Calculated properties

Ca2SiTe2Se2 in Cmmm / PET-OMat-S (machine-learned potential) / cell volume per atom 32 Å³/atom
α-cristobalite SiO2, substitutional phosphorus on the silicon site (P(Si)), 1 in 16 / DFT-r2SCAN / unit-cell edge length a 4.995 Å / unit-cell parameter c 6.965 Å / average bond length at the dopant site (4 nearest neighbors) 1.537 Å / lattice volume change on a per-atom basis 0.999 %